Calculated properties

Calculations on the gas-phase dissociative electron attachment e⁻ + Sc(vinyl)Cl2 → ScCl2 + C2H3⁻ with ωB97M-V//ωB97X-D3(BJ) (remark: not checked against measurements; unsure, as CCSD(T) disagrees) yield a 0 K thermochemical threshold energy of 2.81 eV.
Calculations on the initial uptake of tricarbonyl(trimethylenemethane)ruthenium after the inhibitor acetic acid (100 Pa; a layer with a one-molecule gap in each cell wherever it stays) on uncovered TiN(100) compared with amorphous SiO2 having an OH density of 4.1 nm⁻² (under 10 Pa of precursor) with transition-state theory on rev-vdW-DF2//r2SCAN+rVV10 (no better than guessing on published processes) (remark: this method missed its lab check on sticking probabilities; first steps on ideal surfaces, not a film's selectivity; one patch of a glass that a learned potential made; the limits are for a further step that takes 1 s or no time; the reference surface relaxed to a lower form; the slab has a lower form; this approach missed its lab check on selectivity; uptake on TiN(100) is rough) yield a lower bound on log₁₀(r_TiN(100)/r_SiO2) at 150 °C of -4.7 and an upper-bound log10 uptake-rate ratio TiN(100)/SiO2 at 150 °C of 9.7.
Calculations on the complex formed between RuOF4 and SiCl3 prior to the gas-phase abstraction yielding RuOF3 and SiCl3F (doublet state) with r2SCAN-D4//ωB97X-D3(BJ) (remark: not checked against measurements) yield a relative enthalpy ΔH at 298 K (isolated reactants taken as zero) of -16.9 kJ mol⁻¹.
With r2SCAN+rVV10 + SOC, we obtain for V_In in free-standing monolayer InSe (remark: one charge is never the lowest in HSE06 (negative U); such values missed their lab check) a charge-state transition level (+/0) referenced to the VBM of 0.47 eV, a charge-state transition level (+/0) under the CBM of 1.58 eV, a (+1/0) transition level referenced to vacuum of -5.77 eV, a charge-state transition level (0/-) referenced to the VBM of 0.65 eV, a charge-state transition level (0/-) under the CBM of 1.40 eV and a (0/-1) transition level referenced to vacuum of -5.59 eV.
Calculations on a fluorine atom occupying a nitrogen lattice site in wurtzite GaN [P6_3mc] (charge 0, atom: Ga with 3 N at 1.99 to 2.06 Å, 2.8 Å from the defect) with HSE06 ΔSCF on r2SCAN geometries (remark: such values missed their lab check, which had only other elements) yield a Ga 2p core-level shift relative to the perfect crystal of -0.61 eV.
Calculations on surface decomposition of SiH2Br* to SiH2* + Br* on the Si termination of tetragonal-phase WSi2(112) with rev-vdW-DF2 (remark: this method missed its lab check) yield a forward barrier Ea,fwd, referenced to the adsorbed reactant of 0.41 eV.
Calculations on interstitial nitrogen in monoclinic HfO2 [P2_1/c] (charge 0, spin 1/2, about C1 symmetry, nucleus: O with 1 N at 1.39 Å and 3 Hf at 2.17 to 2.30 Å, 1.39 Å from the atom with the most spin) with DFT-HSE06 yield an a_iso(¹⁷O) of -20.4 MHz, an axial component of the ¹⁷O hyperfine tensor, (A∥ − A_iso)/2 of -35.3 MHz, a nuclear quadrupole coupling constant of ¹⁷O of -9.72 MHz, an asymmetry parameter of the electric-field-gradient (EFG) tensor of 0.28, a Voronoi spin population of the atom of 0.186 electrons and a s-orbital spin population in the atom's PAW sphere of 0.003 electrons.
Calculations on Au adatom on freestanding pristine h-BN monolayer, biaxially stretched by 4% with RPBE on r2SCAN+rVV10 geometries (remark: the same calculation in r2SCAN+rVV10 missed its lab check) yield a binding strength at the deepest site, measured from the isolated atom (positive if bound) of -0.14 eV and an ETS (through-sheet penetration, free atom = 0) of 7.52 eV.
With PBEsol ΔSCF on r2SCAN+rVV10 geometries, we obtain for a surface Si atom (bonded to 3 Si and 4 Ti, and to C of the adsorbate; 0.1 Å above the adsorbate-free surface's top heavy atom) beside intact adsorbed pyrrole on bare C54-TiSi2(001) (coverage 0.64 per nm²) (remark: its lab check passed, but had no case like this; the thin slab distorts; the surface is metastable, as it has a lower form) a Si 2p3/2 core-level binding energy (CLBE, Fermi-level reference, aligned to one measured peak) of 99.46 eV and a Si 2p3/2 chemical shift referenced to the substrate's own Si 2p3/2 line of 0.30 eV.
Calculations on gaseous BF3 (name: boron trifluoride) with PBE0-D3(BJ)//ωB97X-D3(BJ) yield a vertical ionization energy of 15.25 eV and an adiabatic ionization energy of 15.07 eV.
Calculations on MeOH adsorbed on Ru(0001), with a quarter layer of O in hcp hollows (2×2) (undissociated, 0.99 molecules/nm²) with rev-vdW-DF2 (remark: not checked against measurements) yield a binding energy to the surface (negative if bound) of -0.99 eV.
Calculations on an inhibitor layer of butyl(dimethylamino)dimethylsilane (bound by SiMe2(nBu)(NMe2) → SiC8H20N* + ½ H2) on Mo (110), bare (inhibitor coverage 0.7 nm⁻² (molecules), 1.54 nm² cell) with r2SCAN+rVV10 yield a covered area fraction (van der Waals spheres) of 0.38, a D_max of the openings in the layer of 7.3 Å and a mean vertical distance from the surface to the molecules' topmost atoms of 5.4 Å.
With r2SCAN+rVV10, we obtain for wurtzite-type GaN with zinc substituted on 8.33% and hafnium on 8.33% of the cation sites ((0001) growth plane, 0% biaxial strain, disorder represented by a single quasi-random Ga40Zn4Hf4N48 supercell) (remark: not checked against measurements) a k_t² of 3.7 %.
With DFT-r2SCAN, we obtain for a Zn atom (bonded to 4 O at 1.87 to 2.03 Å) in amorphous In-Ga-Zn-O (In:Ga:Zn = 4:2:3) (defect-free quenched configuration #2) (remark: such values missed their lab check; a learned potential made the glass) a ⁶⁷Zn NMR quadrupolar coupling parameter C_Q of 20.4 MHz and an EFG tensor asymmetry of 0.58.
Calculations on the metal atom (of those within 4 Å) whose 1s level changes most at interstitial H (charge +1) in amorphous In-Ga-Zn-O (In:Ga:Zn = 1:3:2) with LAK ΔSCF on r2SCAN geometries (remark: not checked against measurements; a learned potential made the glass; without the cell's charged background, about 0.2 eV higher per unit of positive charge) yield a mean Ga 2p core-level binding-energy shift over 8 Ga sites (relative to the Ga mean in the defect-free film) of 0.37 eV, a ΔEB(Ga 2p) relative to the Ga average in the defect-free film (minimum of 8 Ga sites) of 0.01 eV, a highest Ga 2p core-level shift among 8 Ga sites, relative to the mean Ga 2p binding energy of the defect-free film of 0.73 eV, a mean Zn 2p core-level binding-energy shift over 10 Zn sites (relative to the Zn mean in the defect-free film) of 0.40 eV, a ΔEB(Zn 2p) relative to the Zn average in the defect-free film (minimum of 10 Zn sites) of -0.13 eV and a highest Zn 2p core-level shift among 10 Zn sites, relative to the mean Zn 2p binding energy of the defect-free film of 0.84 eV.
With r2SCAN ΔSCF on r2SCAN+rVV10 geometries, we obtain for a Mo atom (in Cl4Mo; bonded to 4 Cl, and to 2 W of the surface) of the adsorbed product of the step MoCl5 → MoCl4* + Cl* on bare (110)-oriented tungsten surface (surface coverage 0.88 nm⁻²) (remark: its lab check passed, but had no case like this; its calibration, in a metal, may not carry over; the product may have lower forms; less sure for a transition metal in a compound) a Mo 3d5/2 core-level binding energy (CLBE, Fermi-level reference, aligned to one measured peak) of 227.78 eV.